SnSiO4 (C2) (+1.5% strain along the [010] axis, no transverse cell relaxation) was studied in DFT (PBEsol), where its elastic strain energy equals 0.201 meV per atom and its σ (uniaxial, tension positive) equals 0.566 GPa.